Computed values

| Formula | System | Functional | Remark | ⁷¹Ga QCC (C_Q) [MHz] | EFG asymmetry parameter η |
|---|---|---|---|---|---|
| amorphous InGaZnO4 of low density (5.53 g/cm³) | Ga atom (bonded to 4 O at 1.84 to 1.97 Å), defect-free, quenched sample 5 | DFT (r2SCAN) | such values missed their lab check; a learned potential made the glass | -23.5 | 0.80 |